[r²SCAN] Cu2SnO5 in C2/c: magnetic moment = 0.00 Bohr magnetons per atom
[GGA-PBEsol] VMo2C2 in R-3m: magnetic moment = 0.00 Bohr magnetons per atom
[r²SCAN] Rb2CuVO4 in #11: magnetic moment = 0.00 Bohr magnetons per atom
[r2SCAN+U] Ca3MoO5 in Cmcm: magnetic moment = 0.00 Bohr magnetons per atom
[r²SCAN] ZrFe in #63: magnetic moment = 0.00 Bohr magnetons per atom
[r2SCAN+rVV10] Nb9O21(AsO4) in #82: magnetic moment = 0.00 Bohr magnetons per atom
[r2SCAN+U] Ga2GeO5 in #59: magnetic moment = 0.00 Bohr magnetons per atom
[r²SCAN] HfNb2O7 in #15: magnetic moment = 0.00 Bohr magnetons per atom
[r2SCAN+rVV10] YSnVS5 in #4: magnetic moment = 0.00 Bohr magnetons per atom
[r²SCAN] Ca2RuIn in #225: magnetic moment = 0.00 Bohr magnetons per atom
[r²SCAN] ScAgC in #11: magnetic moment = 0.00 Bohr magnetons per atom
[HSE] Fe3ScO6 in #155: magnetic moment = 0.00 Bohr magnetons per atom
[r2SCAN+rVV10] MoCuAsS in #160: magnetic moment = 0.00 Bohr magnetons per atom
[r²SCAN] BN in #194: magnetic moment = 0.00 Bohr magnetons per atom
[r2SCAN+U] Mn2FeRuO6 in Ibca: magnetic moment = 0.20 Bohr magnetons per atom
[r2SCAN+rVV10] Bi2Se3 in P21/c: magnetic moment = 0.00 Bohr magnetons per atom
[r2SCAN+rVV10] AgRuS3 in P21: magnetic moment = 0.00 Bohr magnetons per atom
[r²SCAN] Mn8Al9Ge7 in #99: magnetic moment = 0.75 Bohr magnetons per atom
[r2SCAN+U+rVV10] FeGeF7 in P21/c: magnetic moment = 0.00 Bohr magnetons per atom
[r2SCAN+rVV10] IrTa2O7 in #14: magnetic moment = 0.00 Bohr magnetons per atom
[r²SCAN] TiO2 in #86: magnetic moment = 0.00 Bohr magnetons per atom
[r²SCAN] LaNb3Ga2B4 in #13: magnetic moment = 0.00 Bohr magnetons per atom
[r²SCAN] Cu3HfO5 in C2: magnetic moment = 0.00 Bohr magnetons per atom
[r²SCAN] α-LiAlO2 in #166: magnetic moment = 0.00 Bohr magnetons per atom
[r2SCAN+rVV10] La4As3 in #220: magnetic moment = 0.00 Bohr magnetons per atom
[r2SCAN+rVV10] La2GeS in #166: magnetic moment = 0.00 Bohr magnetons per atom
[r2SCAN+rVV10] NaLiSrS2 in P3m1: magnetic moment = 0.00 Bohr magnetons per atom
[r²SCAN] Cs9(CN)2I7 in #147: magnetic moment = 0.00 Bohr magnetons per atom
[r²SCAN] Fe5Pt in P-3m1: magnetic moment = 2.45 Bohr magnetons per atom
[r²SCAN] WRu in P-6m2: magnetic moment = 0.00 Bohr magnetons per atom
[r²SCAN] BaNiC in P-3m1: magnetic moment = 0.00 Bohr magnetons per atom
[r2SCAN+U] Ti2VO6 in #136: magnetic moment = 0.00 Bohr magnetons per atom